Simulation summary

compound	symmetry	system	functional	remark	result
VPt₃S₂Se₆	-	2D sheet	r2SCAN+D3(BJ)	-	calculated largest energy gap near the Fermi level 0.421 eV; calculated E_gap (HOMO-LUMO) 0.421 eV
ScTaO₄	P2/m	-	TASK	doubtful	me* 1.59 m_e